DFT results

O on C's site with added H near the interface of SiO2 on 4H-SiC(11-20), 2.5 Å into the 4H-SiC from interface 1
functional: r2SCAN
remark: one site in one model; one charge is only metastable; includes a wider rearrangement of the stack; the same calculation in HSE06 missed its lab check
transition level above valence band of 4H-SiC (+2/+1): -0.52 eV